(Hf, C)-codoped zb-AlN (Hf on 4.17% of cation sites, C on 4.17% of anion sites), 0 GPa, Al46Hf2C2N46 quasirandom supercell, single configuration by DFT (r2SCAN) (remark: the same calculation in HSE06 missed its lab check) -> calculated energy gap (counting any defect levels) 3.11 eV
Hf0.5Zr0.5O2:Ga (Pca2₁, 12.5% cation-site substitution, 3.12% of O sites vacant for charge balance), (001) growth plane, +2% biaxial strain, disorder represented by a single quasi-random Hf14Zr14Ga4O62 supercell by HSE06 on r²SCAN+rVV10 geometries (remark: not checked against measurements; the polar phase is strongly distorted) -> calculated energy gap (counting any defect levels) 5.39 eV
perovskite SrTiO3 with 3 Ba for Sr in 4 formula units, lowest arrangement found, (111) film at +2% biaxial strain, space group Pm by HSE06 on r²SCAN+rVV10 geometries (remark: not checked against measurements; for one orientation of the dopants) -> calculated energy gap 3.93 eV
(Al,Ta)-codoped HfO2 in the non-polar Pbcn phase, with Al on 6.25% and Ta on 6.25% of cation sites, 0 GPa, Hf28Al2Ta2O64 quasirandom supercell, single configuration by r²SCAN+rVV10 (remark: not checked against measurements) -> calculated energy gap (counting any defect levels) 4.60 eV
anatase TiO2 supercell of 16 formula units with 2 Ti replaced by Bi and 1 O vacancy, most stable of the configurations tested, unstressed P-1 structure by DD-PBE0 on r²SCAN+rVV10 geometries (remark: not checked against measurements; the anatase cell is partly reconstructed) -> calculated energy gap 3.06 eV
Hf0.5Zr0.5O2:Y (Pca2₁, 6.25% cation-site substitution, 1.56% of O sites vacant for charge balance), 0 GPa, Hf15Zr15Y2O63 quasirandom supercell, single configuration by HSE06 on r²SCAN+rVV10 geometries (remark: not checked against measurements) -> calculated energy gap (counting any defect levels) 4.90 eV
wurtzite-structure GaN with 33.3% of its cation sites occupied by In, (0001) growth plane, +2% biaxial strain, disorder represented by a single quasi-random Ga32In16N48 supercell by DFT (PBEsol) (remark: the same calculation in HSE06 missed its lab check) -> calculated energy gap (counting any defect levels) 0.79 eV
Mg-substituted m-phase Hf0.5Zr0.5O2 (P21/c) with a Mg cation fraction of 3.12% and a compensating O-vacancy fraction of 1.56%, coherent with the (001) plane of the polar phase at -1% biaxial strain, in its own most stable orientation, one SQS supercell (Zr16Hf15MgO63) by r²SCAN+rVV10 (remark: not checked against measurements) -> calculated energy gap (counting any defect levels) 4.35 eV